DFT results

* Mg3Ga4 in Immm: DFT (r2SCAN) (remark: elastically unstable) elastic tensor component C11 91.4 GPa, elastic tensor component C12 40.9 GPa, elastic tensor component C13 27.7 GPa, elastic tensor component C22 84.3 GPa, elastic tensor component C23 50.3 GPa, elastic tensor component C33 87.7 GPa
* Co2PdTe3 in P21/m: r²SCAN+rVV10 ρλ along the worst axis 74.6 ×10⁻¹⁶ Ω m², spin polarization of the current 12 %
* YInTe2 in C2/m: r²SCAN+rVV10 mean atomic volume 34.5 Å3/atom
* CuFePd in C2/m: DFT (r2SCAN) G-modulus 58.4 GPa, modulus of elasticity 157 GPa, Poisson's ratio 0.35, calculated density 9.64 g cm⁻³, inverse volume compressibility 172 GPa, AU 1.7
* O₇P₂Re in P1̄: DFT (r2SCAN) convex hull distance ΔE_hull 0.0 meV per atom, cohesion energy 5.50 eV per atom, calculated density 4.50 g cm⁻³, formation energy with SOC -2.075 eV per atom
* AuCuLa₂ in Amm2: DFT (r2SCAN) optical reflectivity R at 450 nm 41 %, optical reflectivity R at 550 nm 59 %, optical reflectivity R at 633 nm 64 %, optical reflectivity R at 650 nm 64 %
* Rb3LiCo2F9 in P-1: r²SCAN+U ΔEf -2.72 eV per atom
* BaRu3Ge6 in Cmcm: DFT (r2SCAN) zz component of the Ba electric-field-gradient tensor in its principal axis system 5.07 ×10²¹ V/m², quadrupole asymmetry parameter for barium 0.28, modulus of the barium nuclear quadrupole coupling e²Qq/h 28.9 MHz, highest Ba NQR frequency 14.6 MHz
* Ca2Pt3Cu in P63/mmc: DFT (r2SCAN) interband ε2 at 0.5 eV 49, interband ε2 at 0.75 eV 36, interband ε2 at 1 eV 32, interband ε2 at 1.25 eV 24, interband ε2 at 1.5 eV 20, interband ε2 at 2 eV 18
* Co₂GePY in I4mm: DFT (r2SCAN) ρλ along the worst axis 16.6 ×10⁻¹⁶ Ω m², spin polarization of the current 21 %
* Ba2NdCu2NbO8 in P4/mmm: DFT (r2SCAN) K0 139 GPa
* FeO₃Sc in Pnma: r²SCAN+U shifted to the HSE06 gap energy at which direct absorption first reaches 1 per micrometre 3.61 eV, theoretical absorption onset relative to the band gap 0.03 eV, energy at which direct absorption first reaches 10 per micrometre 3.89 eV, absorption coefficient at 589 nm from direct transitions 0.00 per μm, ideal PCE at 0.5 μm absorber thickness (direct transitions only) 0.8 %
* Co₃Pd₄ in C2/m: DFT (r2SCAN) ⟨V_Bader⟩(Co) 11.1 Å^3, ⟨V_Bader⟩(Pd) 15.3 Å^3
* Y5BiSb4 in Immm: r²SCAN+rVV10 mean atomic volume 29.9 Å3/atom
* GaIn₅La₆ in Cmmm: DFT (r2SCAN) bare intraband plasma frequency ħω_p 2.98 eV, minimum unscreened plasma energy over polarizations 2.89 eV, lowest plasmon frequency 11.65 eV, −ε1/ε2 at 633 nm 0.10, solar energy absorption of an opaque layer 38 %, visible transmittance T_vis at a film thickness of 10 nm 20 %
* AuY₂Zn in P4/mmm: DFT (r2SCAN) DOS at the Fermi level (SOC included) 0.50 per eV per atom
* Au₃Ca₂ in P4/mbm: DFT (r2SCAN) bare intraband plasma frequency ħω_p 4.69 eV, minimum unscreened plasma energy over polarizations 4.45 eV, lowest plasmon frequency 10.50 eV, −ε1/ε2 at 633 nm 0.91, solar energy absorption of an opaque layer 36 %, visible transmittance T_vis at a film thickness of 10 nm 37 %
* CuS₅TiY₂ in Cmc2₁: DFT (r2SCAN) mean atomic volume 18.7 Å3/atom
* InTa3(PO4)6 in Pc: r²SCAN shifted to the HSE06 gap energy at which direct absorption first reaches 1 per micrometre 5.53 eV, theoretical absorption onset relative to the band gap 0.06 eV, energy at which direct absorption first reaches 10 per micrometre 5.65 eV, absorption coefficient at 589 nm from direct transitions 0.00 per μm, ideal PCE at 0.5 μm absorber thickness (direct transitions only) 0.0 %
* CoF₆SrZn in P3̄1c: r²SCAN+U energy separation to the next valence band of the same spin 0.00 eV, energy offset to the valence-band maximum of the other spin channel 0.83 eV
* LuScCoSi2 in C2/m: DFT (r2SCAN) Lu 5d partial density of states at the Fermi level per eV per Lu atom 0.66, Lu 4f partial density of states at the Fermi level per eV per Lu atom 0.003, Sc 3d partial density of states at the Fermi level per eV per Sc atom 0.46, Co 3d partial density of states at the Fermi level per eV per Co atom 0.65, Si 3p partial density of states at the Fermi level per eV per Si atom 0.17
* SrCu(SeO3)2 in C2/c: hybrid DFT (HSE06) theoretical smallest direct band-gap energy Eg,dir 4.05 eV
* AlGe₃Y₃ in Cmcm: DFT (r2SCAN) interband ε2 averaged over 800–2500 nm 20
* AgBaBi₂Pt in P4/nmm: r²SCAN+rVV10 ⟨V_Bader⟩(Ba) 27.7 Å^3, ⟨V_Bader⟩(Pt) 27.2 Å^3, ⟨V_Bader⟩(Ag) 24.0 Å^3, ⟨V_Bader⟩(Bi) 28.8 Å^3